First-principles data

- CO (space group Pnma): HSE06+D3 (remark: doubtful: two programs disagree under rVV10) V/N 21.8 Å3/atom
- TlGaSSe (space group R3m): rVV10 V/N 26.8 Å3/atom